| compound | symmetry | system | method | compression modulus [GPa] |
|---|---|---|---|---|
| CdAs2 | I4122 | at 3 GPa | PET-OMAD-S (machine-learned potential) | 57 |
| CaPdAgGa | R3m | - | PET-OMAD-S (machine-learned potential) | 53 |